{"formula": "gas-phase reaction Si3H8 + H2O → SiH2(SiH3)(OH) + SiH4", "xc": "r2SCAN-D4//PBE0-D3(BJ)", "remark": "not checked against measurements; the barrier from the reactants' complex may be much higher", "one-step barrier height in enthalpy at 298 K with respect to the free reactants [kJ/mol]": 147.6}